Calculated properties

Cs3KPt2H4 [P-4m2]
functional: PET-OMAD-S (machine-learned potential)
bulk modulus: 14 GPa

SrPdP [I41md]
functional: DFT-PBEsol
bulk modulus: 86 GPa

ZrPdTe4 (zirconium palladium telluride) [P-3m1, No. 164]
functional: PET-OMat-S (machine-learned potential)
bulk modulus: 30 GPa

V2AgPd5 [I4/mmm]
functional: SevenNet-l3i5 (machine-learned potential)
remark: not the ground state
bulk modulus: 162 GPa